DFT results

According to r²SCAN, Pt3Zn3Ga [R-3m, no. 166] has a cell volume per atom of 15.6 Å³/atom.

At the r2SCAN+rVV10 level, C16H12BrNO3 [P-1, no. 2] shows a cell volume per atom of 10.0 Å³/atom.